Calculated properties

BaNiGe3 in Cmcm / r2SCAN meta-GGA (remark: metallic, and in good metals electrons carry most of the heat) / K/G: 1.71 / longitudinal wave velocity: 4.34 km/s / transverse sound velocity: 2.49 km/s / Debye-averaged speed of sound: 2.77 km/s / Debye temperature T$_D$: 301 K / minimum phonon thermal conductivity: 0.69 W/(m·K)